Computed values

* In2GaPAs2 (Cm), +0.5% uniaxial strain along [001]: MACE-MPA-0 (machine-learned potential) E(ε) − E(0) 0.152 meV per atom, uniaxial stress (tension positive) 0.361 GPa
* ordered In0.5Al0.5MnSn (P4mm), moments aligned ferromagnetically: GGA-PBE heat of formation 0.04 eV/atom
* ordered Cd0.5Zn0.5SnO3 (R3), biaxially strained by +1% in the (10-10) plane: GGA-PBEsol volume per atom 12.3 Å³ per atom
* GeMg2O4 (P-3m1), +0.8% [11-20] uniaxial strain: r²SCAN electron band mass 0.40 mₑ